First-principles data

r2SCAN+rVV10 shifted to the HSE06 gap gives BePH3 (No. 5) a n(589 nm, E ⊥ ab) of 1.76, an a-axis refractive index at 589 nm of 1.89 and an index of refraction along b at a wavelength of 589 nm of 1.92.
r2SCAN shifted to the HSE06 gap predicts that GdScO2 (R-3m) has a refractive index at 589 nm (E ⊥ c) of 1.89 and a n_c(589 nm) of 2.78.